RPBE + harmonic transition-state theory on rescaled r2SCAN geometries and vibrations predicts that interstitial argon diffusion in cubic Pt (platinum) (space group Fm-3m, no. 225) (at rest Ar takes a site of Pt and pushes that atom out) (remark: not checked against measurements; run without spin, though r2SCAN would give the crystal moments; the small cell strains the interstitial, raising its energy; the small cell strains the saddle, raising its energy; the barrier differs much at the rougher settings that chose the path; most of the impurity would be trapped at vacancies, so a measured diffusivity would be lower; reaching this path from the most stable site may cost more) has a log10 diffusivity (m²/s, T = 100 °C) of -19.8, a log10 diffusivity (m²/s, T = 400 °C) of -14.3, a log10 diffusivity (m²/s, T = 800 °C) of -11.7, a diffusion activation energy Q (from the slope of the Arrhenius plot at 400 °C) of 0.93 eV and a base-10 logarithm of the Arrhenius prefactor for diffusion in m²/s at 400 °C of -7.3. RPBE on rescaled r2SCAN geometries predicts that one additional Cl atom incorporated in an amorphous TaC matrix (mean over cells, most stable site half filled in equilibrium with ideal Cl2 gas) (remark: not checked against measurements; the glass itself settled at a site, which makes this unsure; a cell of the glass isn't fully settled; a most stable site has a host atom moved to another place, and a lower one may have been missed; a site's energy may be too low, if the glass itself settled; a learned potential made the glass) has a base-10 logarithm of the gas pressure in bar at 25 °C of 6.3, a base-10 logarithm of the gas pressure in bar at 100 °C of 6.9 and a base-10 logarithm of the gas pressure in bar at 400 °C of 7.8. DFT-PBEsol gives Ru substituting for Ti at the coincidence interface of C54 TiSi2(001) with Si-terminated 3C-SiC(111) (one solute atom per 0.59 nm², matched at 3:7 surface cells, rotated by 10.7°, SiC strained by 1.6% and 1%, with a the shortest axis and c the longest) (remark: the same calculation in r2SCAN missed its lab check; an idealized interface, with no sites tried inside the SiC) a Rice-Wang strengthening energy per solute atom (positive = strengthening, negative = embrittling), solute remaining on the TiSi2 surface of 0.30 eV. r2SCAN+rVV10 predicts that a nonpolar o-phase (Pbcn) HfO2 (100) film with 6 layers of metal ions and vacuum on both sides (indexed on a 4.9 × 5.7 × 5.2 Å cell, at -3% biaxial strain, bare) (remark: not checked against measurements; it may have no barrier to the lower form; only metastable) has a surface stress σs parallel to the 5.05 Å side of the cell (+ tensile, − compressive) of 4.65 N/m, a transverse surface stress (90° to the 5.05 Å cell axis, tensile > 0) of 11.37 N/m and a shear surface stress along the 5.05 Å cell edge (absolute value) of 2.92 N/m. rev-vdW-DF2 predicts that an ordered monolayer of the phosphonic acid C7H9O3P (R-PO(OH)2 → RPO3H* + ½ H2, R = benzyl) on bare TiN(100) (4.48 molecules per nm², 2 per cell) (remark: not checked against measurements) has an energy change per molecule on reaction of the gas with the uncoated surface (negative if energy is released) of -3.36 eV, a ΔE_rxn per unit area (vs uncoated surface + gas, negative if exothermic) of -15.1 eV/nm² and a work function of the bare surface of 3.19 eV. hybrid DFT (HSE06) predicts that interstitial H near the interface of Al2O3 on 4H-SiC(0001) (2.4 Å into the amorphous Al2O3 from interface 2, the C face, (000-1), of 4H-SiC against Al2O3, bonded to 1 O at charge +1, bonded to 2 Al at charge -1) (remark: one site in one model; the H stays a proton, with its electrons on the stack's own atoms; this method missed its lab check) has a one third of the trace of the 27Al hyperfine tensor A, atom with the most spin, charge state 0 of 422.3 MHz. DFT (r2SCAN) predicts that a Ga atom (bonded to 4 O; 3.43 Å from the defect) at an O vacancy with one H 4.8 Å away (charge -1; as H on metal; the missing O was bonded to 1 In and 2 Zn; the metals nearest to the vacant site are In at 1.4 Å, Zn at 2.0 Å, Zn at 2.5 Å, Zn at 3.1 Å and Zn at 3.3 Å) in amorphous In-Ga-Zn-O (In:Ga:Zn = 1:1:2) (remark: not checked against measurements; a learned potential made the glass; metals trap two of the electrons, and in HSE06 such forms are almost never as stable as charge +1; without the cell's charged background, about 0.2 eV higher per unit of positive charge; with the core hole its sign may differ) has an initial-state chemical shift of the Ga 1s binding energy from its mean in the defect-free film of 0.35 eV and a Ga 1s binding energy shift in the initial-state approximation, relative to the same atom without the defect of 0.02 eV. transition-state theory on rev-vdW-DF2//r2SCAN+rVV10 predicts that the reaction O-SnMe(NMe2)2* + H2O → O-SnMe(NMe2)(OH)* + HNMe2 (co-reactant's ligand exchange; following O-H* + SnMe(NMe2)3 → O-SnMe(NMe2)2* + HNMe2; the grafted Sn is bonded to one O and one OH of the surface) on hexagonal wurtzite ZnO(0001) surface hydroxylated with 5.6 bridge-bonded OH per nm² (1.08 nm² cell) (remark: r2SCAN+rVV10 missed its lab check on barriers; a barrierless path may exist; a higher saddle may lie on the way; the polar slab has an unscreened field; the reference surface relaxed to a lower form; the surface rearranged as it relaxed) has a log10 of the reaction rate per free site in s⁻¹ from the gas at 1 Torr and 400 °C of 4.7, a decadic logarithm of the kinetic constant in 1/s for an intermediate crossing the barrier at 100 °C of -3.8, a decadic logarithm of the kinetic constant in 1/s for an intermediate crossing the barrier at 200 °C of -0.1, a decadic logarithm of the kinetic constant in 1/s for an intermediate crossing the barrier at 300 °C of 2.3 and a decadic logarithm of the kinetic constant in 1/s for an intermediate crossing the barrier at 400 °C of 4.1. RPBE//rev-vdW-DF2 gives H transfer to the surface (Si3H8* → SiH3SiHSiH3* + H*) on the Si-terminated Mo3Si(110) slab with a preadsorbed I layer of 5.9 atoms nm⁻² (1.35 nm² cell) (remark: an adsorbate has partly split; the layer rearranges into a higher form than its reference, and a lower one may exist) a reverse reaction barrier with respect to separately adsorbed products of 0.24 eV. hybrid DFT (HSE06) gives a Ge dangling bond (backed by two Si and one Ge) with B in place of the Ge near the interface of SiO2 on relaxed Si0.25Ge0.75(001) (1.4 Å into the Si0.25Ge0.75 from interface 1) (remark: one site in one model; shallow levels aren't counted) a q(EF = E_VBM), Si0.25Ge0.75 of 0.00 e and a thermodynamically stable charge state at EF = E_CBM in Si0.25Ge0.75 of -1 e. HSE06 ΔSCF on r2SCAN+rVV10 geometries predicts that a Br atom (no bond to the surface; accepting 3 H bonds from O) of reacted HBr (split into Br (with no bond to the surface) and H (on O)) on AlN(0001), with OH on three in four of the top Al atoms and H2O on the rest (coverage 1.00 per nm²) (remark: its lab check passed, but had no case like this; the slab has an unscreened polarization field; the surface is metastable, as it has a lower form; the slab's own field lowers the top's lines by roughly 0.55 eV against the substrate's; other products may be lower) has a Br 3d5/2 core-level binding energy (CLBE, from the surface's pre-adsorption vacuum level, aligned to one measured peak) of 72.68 eV. hybrid DFT (HSE06) predicts that a molybdenum-on-aluminum substitution in α-aluminum(III) oxide (space group R-3c, no. 167) (charge 0, spin 3/2, about C3 symmetry, nucleus: Al with 6 O at 1.82 to 1.99 Å, 3.27 Å from the atom with the most spin, mean of 3 alike) has a net spin within the atom's Voronoi cell of 0.004 electrons, an atomic s spin population ρs (PAW sphere) of 0.002 electrons, a PAW-sphere p spin population of the atom of 0.002 electrons and a d-projected spin magnetization within the atom's PAW sphere of 0.001 electrons. DFT (r2SCAN) predicts that a complex of a sulfur-on-arsenic substitution and a zinc-on-gallium substitution in GaAs (gallium monoarsenide) (in its lowest form at each charge) has a lowest principal value of the force dipole tensor at defect charge q = 0 (positive when it dilates the crystal) of -2.4 eV, an intermediate eigenvalue of the elastic dipole tensor in charge state 0 (positive for lattice expansion) of -2.1 eV and a maximum eigenvalue of the elastic dipole tensor Pij for q = 0 (positive = expansive) of -2.1 eV. a mean-field microkinetic model on optB88-vdW//rev-vdW-DF2 (worse than guessing on published processes) predicts that thermal ALD of Ni2Si on Ni-terminated δ-Ni2Si(100) (axes b < a < c) from Ni(EtCp)2, then SiH2I2 (doses: 10 Pa for 2 s then 100 Pa for 10 s, with 5 s purges) (remark: this model missed its lab check; growth from the precursor alone may be false; the model has no sink for the precursor's carbon, so any that stays limits growth; some by-products' volatility is assumed; saturation is unsure, as dense layers rebuild the surface; unlimited, CVD-like growth from an endless supply of gas, off the film's composition, with solid C favoured; not yet steady) has a net per-cycle Ni growth at 300 °C of 2.3 atoms/nm² and a net per-cycle Si growth at 300 °C of 4.7 atoms/nm². r2SCAN+rVV10 gives the etch step H(g) → H (on its neighbour C), with the surface's C-C parted (the first reaction of H• near the C-C back bond of (*C)2(*CF)CF) on diamond(100)-(2×1):F, one F on each dimer atom (1.01 nm² cell) a bond length of the newly formed C–H bond in the product state of 1.09 Å. transition-state theory with Eckart tunneling on PW6B95-D3(BJ)//ωB97X-D3(BJ) gives the ligand exchange Sn(N(CH3)2)4 + Al(CH3)3 → Sn(N(CH3)2)3(CH3) + Al(N(CH3)2)(CH3)2 in the gas phase (remark: not checked against measurements; overstated, as the saddle lies below the reactants) a log10 of the high-pressure-limit rate constant (cm³ molecule⁻¹ s⁻¹) at 100 °C of -9.6, a log10 of the high-pressure-limit rate constant (cm³ molecule⁻¹ s⁻¹) at 200 °C of -10.0, a log10 of the high-pressure-limit rate constant (cm³ molecule⁻¹ s⁻¹) at 300 °C of -10.8 and a log10 of the high-pressure-limit rate constant (cm³ molecule⁻¹ s⁻¹) at 400 °C of -11.4.